Computed values

At the MACE-MPA-0 (machine-learned potential) level, BaRuAs in No. 129 shows a C44 of 0.71 GPa and a ν (Hill average) of 0.309.